Simulation summary

r2SCAN gives a neutral indium monovacancy (site 1 of 2) in Zn3In2Ge3N8 in #35 (32-atom supercell, elemental reference states) (remark: doubtful: the cell, or its vacuum, may be too small for this result) an E_f of 3.54 eV.
r2SCAN gives Y4RuCu3 in #123 a mean atomic volume of 20.5 A^3/atom.
HSE06 predicts that the (110) face of TaCo2Ga in #225 (slab thickness = 8.3 Å) has a computed band-gap energy of 0.00 eV.
r2SCAN+D3(BJ)-ATM predicts that the (010) face of wolframite-type MgMoO4 (slab thickness = 11.4 Å) has an electron affinity (EA) of 4.02 eV.
HISS predicts that C substituting for N (site 2 of 6) in HfZrTi4N6 in P3m1 (1 in 24) has a D(E) averaged from about 0.4 eV below to about 0.4 eV above E_F of 0.289 states/eV per atom.
HSE03 predicts that a two-dimensional structure of PtNb2S6 (remark: doubtful) has a vacuum work function of 5.81 eV.
r2SCAN predicts that manganese incorporated on the hafnium sublattice (site 1 of 3) in HfTaC2 in #156 (sublattice concentration 1/9) (remark: doubtful: the run may have ended in a false, metastable or unconverged electronic or spin state) has an energy of substitution of 4.57 eV.
PBEsol predicts that Ni2CuAl in #166 has a unit-cell parameter a of 2.587 angstrom and a lattice parameter c of 47.80 angstrom.
r2SCAN predicts that the (110) face of Y2Nb2C3 in #12 (slab thickness = 9.7 Å) has a surface energy per unit area of 2.08 J/m².
HSE06 gives the (10-11) face of Pt3Ag2 in #164 (slab thickness = 9.4 Å) (remark: doubtful: it includes the strain energy of another functional's geometry) a surface energy per unit area of 1.42 J/m².
MS-B86bl gives palladium incorporated on the chromium sublattice in CrIr3 in #221 (sublattice concentration 1/8) a D(E) averaged from about 0.4 eV below to about 0.4 eV above E_F of 0.783 states/eV per atom, a spin polarization P close to the Fermi level of 18.09 %, a total spin magnetic moment of the cell of 8.421 μB and a highest spin moment of any atom of 2.087 μB.
HSE06 gives a neutral Si vacancy (next to 2 Co, 4 Ni and 3 Pt) in CoPt4Ni3Si4 in Pm (24-atom cell, from the pure elements) (remark: doubtful: it includes the strain energy of another functional's geometry) an E_f of 3.44 eV.
PET-OMat-S (machine-learned potential) predicts that LaIr4Ge6 in #121 has a c44 of 63.46 GPa, a Poisson's ratio ν_H in the Hill approximation of 0.355, an isotropic aggregate V_P of 4.313 km/s, a transverse sound velocity v_t of the polycrystalline aggregate of 2.046 km/s and a θ_D from the mean sound velocity of 258.5 K.
HSE06 gives the (010) face of Sn5Se4 in #14 (slab thickness = 11.4 Å) a computed band-gap energy of 0.36 eV.
HSE06 predicts that the (001) face of K2Pd3Te4 in #69 (slab thickness = 13.5 Å) has an ionization energy of 3.91 eV.
HSE06 predicts that lead incorporated on the indium sublattice (next to 3 Cu, 3 In and 8 Ni) in Ni5Cu3In4 in #156 (sublattice concentration 1/12) (remark: doubtful: it includes the strain energy of another functional's geometry) has an energy of substitution of 0.84 eV.
PBEsol predicts that the (001) face of ScPdGa in #62 (slab thickness = 7.5 Å) has a surface energy per unit area of 1.92 J/m².
LDA gives the (110) face of CaMgYZn in #99 (slab thickness = 12.6 Å) a vacuum work function of 3.29 eV.
LDA (VWN) gives YInSe2 in R-3m a computed band-gap energy of 0.69 eV.
GAM predicts that the (11-20) face of BaZn2Al in #166 (slab thickness = 4.4 Å) has a D(E) averaged from about 0.2 eV below to about 0.2 eV above E_F of 0.532 states/eV per atom.
r2SCAN+rVV10 predicts that gold incorporated on the tin sublattice in 1T-SnSe2 in #164 (sublattice concentration 1/9) has a unit-cell parameter a of 3.881 angstrom and an average nearest-neighbor distance at the 6-coordinate dopant site of 2.744 angstrom.
r2SCAN gives indium incorporated on the gold sublattice (site 1 of 2) in La2Au3Ag in #69 (sublattice concentration 1/18) (remark: doubtful) an energy of substitution of 0.13 eV.
PBEsol predicts that the (001) surface of SnTe3 in P4/nmm (12.9 Å film) has a vacuum work function of 4.91 eV.
r2SCAN gives a neutral phosphorus interstitial defect in TaAs2 in #12 (periodic cell with 36 atoms) a computed energy gap between occupied and unoccupied states of 0.000 eV.
HSE06 gives N substituting for O (site 2 of 2) in Y3VO6 in R-3 (1 in 24) a computed energy gap between occupied and unoccupied states of 3.004 eV, a total spin magnetic moment of the cell of 7 μB and a highest spin moment of any atom of 1.694 μB.
PBEsol predicts that Cs2K2CdP2 in R-3m has a directionally averaged hole effective mass (harmonic mean) of 1.289 m₀, a G_Hill of 6.81 GPa, a Young's modulus E in the Hill approximation of 17.88 GPa, a c11 of 25.88 GPa, a c12 of 9.29 GPa and a c13 of 9.51 GPa.
r2SCAN predicts that manganese incorporated on the chromium sublattice in HfCrN in #129 (sublattice concentration 1/8) (remark: doubtful) has a spin polarization P close to the Fermi level of 6.88 % and a highest spin moment of any atom of 2.999 μB.
vdW-DF-C09 gives a neutral niobium monovacancy (site 1 of 2) in TiNbN2 in #10 (periodic cell with 24 atoms) a D(E) averaged from about 0.4 eV below to about 0.4 eV above E_F of 0.374 states/eV per atom.
PBEsol+DMFT gives V2W in #227 a maximum dynamically screened moment of a d shell in the paramagnetic state of 0.068 μB and a largest instantaneous d-shell magnetic moment of 1.832 μB.
PBEsol gives KAgO2 in Cmcm a mean atomic volume of 18.7 A^3/atom.
PBEsol predicts that Pd5AuAs in #123 has a D(E) averaged from about 0.4 eV below to about 0.4 eV above E_F of 0.555 states/eV per atom.
PBEsol gives Cs2PdS2 in Immm a computed band-gap energy of 0.99 eV.